{"formula": "Si30C10O55H30 model of organosilicate glass (SiCOH) with a methyl-to-silicon ratio of 1:3", "case": "reaction Si-O + HF → Si-F + H-O of one molecule with one Si-O bond, one site chosen for a low-lying TS, d(Si–O) = 1.63 Å, ∠Si–O–Si = 127°, 4 O on the attacked Si, 2 Si on the leaving O", "xc": "PBE0-D3(BJ) on r2SCAN+rVV10 geometries", "remark": "not checked against measurements; the glass is a bond-switching model", "E(pre-reaction complex) − E(empty glass) − E(free molecule) [eV]": -0.50}
{"formula": "reaction SiBr3Cl* → SiBr2Cl* + Br* on Si-terminated ZrSi2(021) (axes c < a < b)", "xc": "RPBE//rev-vdW-DF2", "energy of the activated complex relative to the reactant in the gas phase [eV]": 0.70}
{"formula": "bond cleavage in SiIOH* yielding OH* and SiI* on a hexagonal MoSi2(10-11) surface terminated by Si atoms", "xc": "rev-vdW-DF2", "remark": "not checked against measurements", "reaction energy E_rxn, non-interacting separate adsorbates [eV]": -0.26}
{"formula": "CH3N adsorbed on the Mo (321) facet", "xc": "r2SCAN+rVV10//rev-vdW-DF2", "remark": "the same calculation in rev-vdW-DF2 missed its lab check", "ΔEf (vs. CH4(g), NH3(g), H2(g)) [eV]": -0.51}
{"formula": "Si-doped SnO2 (P42/mnm, 4.17% of Sn sites substituted, 1.1×10²¹ cm⁻³)", "case": "periodic neutral impurities, r2SCAN lattice of the undoped host, spin-orbit coupling neglected", "xc": "HSE06 on r2SCAN geometries", "remark": "not checked against measurements", "doping shift ΔEv of the lowest-energy component of the split VB edge [eV]": -0.284, "spectral weight of the lowest sublevel of the split valence band edge [%]": 12, "doping-induced shift of the second-lowest sublevel of the split valence band edge [eV]": 0.159, "spectral weight of the second-lowest VBM-derived level [%]": 84}
{"formula": "tricarbonyl(1,3-cyclohexadiene)ruthenium adsorbed on bare Ru(0001)", "case": "coverage 0.99 × 10¹⁴ cm⁻², molecular state", "xc": "r2SCAN+rVV10", "remark": "at best metastable, as a reacted form is lower in r2SCAN+rVV10", "net Bader charge of the adsorbate [e]": -1.49, "ΔΦ_ads [eV]": -0.97}
{"formula": "zinc-blende GeSi", "sg": "F-43m", "case": "La at the Si position", "xc": "DD-RSH-CAM", "remark": "not converged with the cell's size; a charge may not be stable; this method missed its lab check on levels", "no-phonon line energy for hole trapping by the defect in charge state -1 [eV]": 0.51}
{"formula": "electron-induced cleavage of a free C3F3 molecule into neutral CF2C, the CF⁺ fragment ion and 2 outgoing electrons", "case": "parent molecule: trifluoropropargyl radical", "xc": "B2GP-PLYP-D3(BJ)//ωB97X-D3(BJ)", "remark": "not checked against measurements", "thermochemical threshold at 0 K [eV]": 14.57}
{"formula": "pristine W(110)", "case": "Mo atom (bonded to 6 C) of intact adsorbed Mo(CO)6, at a coverage of 0.88/nm²", "xc": "r2SCAN ΔSCF on r2SCAN+rVV10 geometries", "remark": "not checked against measurements; at best metastable, as a reacted form is lower; less sure for a transition metal in a compound", "Mo 3d5/2 core-level shift vs. Mo bonded to 6 C in gaseous molybdenum hexacarbonyl (adsorbate-free surface work function added) [eV]": -2.05, "initial-state part of the Mo 3d5/2 shift (relative to Mo bonded to 6 C in gaseous hexacarbonylmolybdenum, after adding the adsorbate-free surface's work function) [eV]": 0.53, "final-state (screening) part of the Mo 3d5/2 shift (relative to Mo bonded to 6 C in gaseous hexacarbonylmolybdenum, after adding the adsorbate-free surface's work function) [eV]": -2.58}
{"formula": "the gas-phase dissociative ionization e⁻ + HfBr(NMe2) → HfBr + NMe2⁺ + 2 e⁻", "xc": "B2GP-PLYP-D3(BJ)//ωB97X-D3(BJ)", "remark": "not checked against measurements; the spin-orbit correction may lower a closed shell slightly too much; spin-contaminated; a ground state's spin is unsure; the ion is taken intact, though it has a lower isomer", "thermochemical threshold at 0 K [eV]": 13.08}
{"formula": "bare (10-10) face of GaN", "case": "C atom (in CH3; bonded to 3 H, and to Ga of the surface) of reacted InMe3 (split into CH3In (on Ga and N), CH3 (on N) and CH3 (on Ga)), at a coverage of 1.01/nm²", "xc": "r2SCAN ΔSCF on r2SCAN+rVV10 geometries", "remark": "its lab check passed, but had no case like this; other products may be lower", "C 1s core ionization energy (relative to the vacuum level of the surface with no adsorbate, calibrated using one experimental peak) [eV]": 288.26}
{"formula": "K/Ta co-substituted Sr3Ti2O7 (Ruddlesden-Popper phase, 2 K replacing Sr and 2 Ta replacing Ti in 2 f.u.)", "case": "lowest arrangement found, stress-free, space group C2, the ideal Ruddlesden-Popper cell's axes a ≤ b", "xc": "PBEsol on r2SCAN+rVV10 geometries", "remark": "not checked against measurements", "average a-axis dynamical effective charge of tantalum [e]": 7.75, "avg. Ta Born effective charge (BEC, bb component) [e]": 7.75, "Born effective charge along c averaged over all Ta ions [e]": 5.91, "average a-axis dynamical effective charge of titanium [e]": 6.59, "avg. Ti Born effective charge (BEC, bb component) [e]": 6.58, "Born effective charge along c averaged over all Ti ions [e]": 5.10}